Calculated properties

compound  case  functional  remark  dNN(Mo–P) at q = 0 [angstrom]  off-center distance of the Mo dopant, charge state 0 [angstrom]  dNN(Mo–P) at q = -1 [angstrom]  off-center distance of the Mo dopant, charge state -1 [angstrom]
zinc-blende AlP  Mo on the Al site  r2SCAN meta-GGA  this charge state isn't settled  2.42  0.06  2.35  0.01